DFT results

nickel monoaluminide (NiAl) [Pm-3m, No. 221], [1-10] step on the (110) surface, unreconstructed, one layer high, from the vicinal (2 2 -1) surface with terraces 5.7 Å wide, lowest-energy edge termination in PBEsol at midway chemical potentials, whose least coordinated atom is Al with 7 neighbours, with 0.5 more Al atoms per period than the crystal and its terraces would have, for the Ni atom with 9 neighbours within 2.98 Å by DFT-PBEsol => displacement Δz from the ideal bulk site along the outward normal of the vicinal surface -0.16 Å, average relative bond-length change Δd/d_bulk -1.9 %, mean energy of the filled d states (EF set to zero) -2.01 eV
cobalt disilicide (CoSi2), close-packed B-type step (triangular microfacet) on the (111) surface, fluorite structure, unreconstructed, terrace ending in a whole Si-Co-Si layer, one layer high, from the vicinal (553) surface with terraces 14.1 Å wide, lowest-energy edge termination in PBEsol at midway chemical potentials, whose least coordinated atom is Co with 6 neighbours, stoichiometric, mean over the Si atoms with 6 neighbours within 2.76 Å by DFT-PBEsol => displacement Δz from the ideal bulk site along the outward normal of the vicinal surface -0.10 Å, average relative bond-length change Δd/d_bulk -1.7 %
molybdenum (Mo) [Im-3m, No. 229], [001] step on the (110) surface, unreconstructed, one layer high, from the vicinal (310) surface with terraces 4.4 Å wide, for the Mo atom with 11 neighbours within 3.25 Å by DFT-PBEsol => displacement Δz from the ideal bulk site along the outward normal of the vicinal surface 0.00 Å, average relative bond-length change Δd/d_bulk -1.0 %, mean energy of the filled d states (EF set to zero) -2.51 eV
RuAl [Pm-3m], step along [011] on the Al-ended (100) surface, unreconstructed, one layer high, from the vicinal (3 -1 1) surface with terraces 6.3 Å wide, lowest-energy edge termination in PBEsol at midway chemical potentials, whose least coordinated atom is Al with 6 neighbours, stoichiometric, mean over the Ru atoms with 13 neighbours within 3.09 Å by DFT-PBEsol => displacement Δz from the ideal bulk site along the outward normal of the vicinal surface 0.04 Å, average relative bond-length change Δd/d_bulk -0.2 %, mean energy of the filled d states (EF set to zero) -2.21 eV
WSi2, step along [3-31] on the (110) surface, C11b structure, unreconstructed, one layer high, from the vicinal (2 1 -3) surface with terraces 3.4 Å wide, for the W atom with 6 neighbours within 3.13 Å by DFT-PBEsol => displacement Δz from the ideal bulk site along the outward normal of the vicinal surface -0.15 Å, average relative bond-length change Δd/d_bulk -3.7 %, mean energy of the filled d states (EF set to zero) -2.29 eV
Cu [Fm-3m], (211) surface, 15.3 Å slab, relaxed in the 1×1 cell, cut between atomic planes 0.73 Å apart, for the Cu atom 0.63 Å below the outermost atom by DFT-r2SCAN => outward relaxation relative to the bulk-terminated position -0.03 Å, in-plane displacement from the bulk position 0.01 Å, QTAIM atomic charge -0.01 e, d_min(Cu-Cu) 2.47 Å
rhodium (Rh) [Fm-3m, No. 225], single B-step kink (close-packed step, triangular microfacet) on (111), unreconstructed, from the vicinal (13 15 7) surface with kinks 9.3 Å apart and terraces 7.7 Å wide, for the Rh atom with 6 neighbours within 3.20 Å by DFT-PBEsol => displacement Δz from the ideal bulk site along the outward normal of the vicinal surface -0.15 Å, average relative bond-length change Δd/d_bulk -2.7 %, mean energy of the filled d states (EF set to zero) -2.19 eV
titanium nitride (TiN) [Fm-3m, No. 225], close-packed step with a square microfacet (A-step) on the N termination of the (111) surface, unreconstructed, one layer high, from the vicinal (113) surface with terraces 4.3 Å wide, lowest-energy edge termination in PBEsol at midway chemical potentials, whose least coordinated atom is N with 3 neighbours, with 0.33 fewer N atoms per period than the crystal and its terraces would have, for the Ti atom with 5 neighbours within 2.53 Å by DFT-PBEsol => displacement Δz from the ideal bulk site along the outward normal of the vicinal surface -0.10 Å, average relative bond-length change Δd/d_bulk -4.2 %, mean energy of the filled d states (EF set to zero) -3.79 eV
iridium (Ir) [Fm-3m, No. 225], close-packed B-type step (triangular microfacet) on the (111) surface, unreconstructed, one layer high, from the vicinal (221) surface with terraces 7.8 Å wide, for the Ir atom with 7 neighbours within 3.25 Å by DFT-PBEsol => displacement Δz from the ideal bulk site along the outward normal of the vicinal surface -0.14 Å, average relative bond-length change Δd/d_bulk -2.4 %, mean energy of the filled d states (EF set to zero) -2.92 eV
scandium trialuminide (Al3Sc), close-packed B-type step (triangular microfacet) on the (111) surface, L12 structure, unreconstructed, one layer high, from the vicinal (332) surface with terraces 13.3 Å wide, second lowest-energy edge termination in PBEsol at midway chemical potentials, whose least coordinated atom is Sc with 7 neighbours, with 0.33 more Sc atoms per period than the crystal and its terraces would have, for the Sc atom with 7 neighbours within 3.46 Å by DFT-PBEsol => displacement Δz from the ideal bulk site along the outward normal of the vicinal surface 0.00 Å, average relative bond-length change Δd/d_bulk -0.6 %, mean energy of the filled d states (EF set to zero) -1.23 eV
aluminum (Al) [Fm-3m, No. 225], open [11-2] step on the (111) surface, unreconstructed, one layer high, from the vicinal (465) surface with terraces 14.2 Å wide, for the Al atom with 11 neighbours within 3.41 Å by DFT-PBEsol => displacement Δz from the ideal bulk site along the outward normal of the vicinal surface 0.06 Å, average relative bond-length change Δd/d_bulk 0.6 %
titanium disilicide (TiSi2) [Fddd, No. 70], (111) surface plane, C54 structure, axes b < a < c, 18.6 Å slab, relaxed in the 1×1 cell, cut between atomic planes 0.28 Å apart, with Si outermost on both sides, for the Ti atom 1.72 Å below the outermost atom by DFT-r2SCAN => outward relaxation relative to the bulk-terminated position 0.15 Å, in-plane displacement from the bulk position 0.03 Å, QTAIM atomic charge 1.26 e, minimum Ti-Si distance 2.593 Å